First-principles data

At the r2SCAN + T-matrix and Boltzmann transport level, Li<sub>i</sub> in beta-gallium oxide (defect charge +1, conc. 1E20 cm-3, w/o free-carrier scattering, directional avg.) (remark: this method missed its lab check on dopants that give free carriers; the defect's scattering is probably a little low) shows a lattice thermal conductivity at 300 K (with only the defect's force-constant change, as if it had no mass) of 16.4 W/(m K).